Calculated properties

Within DFT (r2SCAN), Ca2Pt2Ge (Fdd2) is found to have a nearest neighbours (Pt–Ge) of 2.50 Å and a nearest neighbours (Ca–Pt) of 3.03 Å. triclinic CuAmW2O8 (P-1, no. 2) was studied in DFT (r2SCAN), where its nearest neighbours (W–O) equals 1.75 Å, its nearest neighbours (Cu–O) equals 1.87 Å and its nearest neighbours (Am–O) equals 2.34 Å.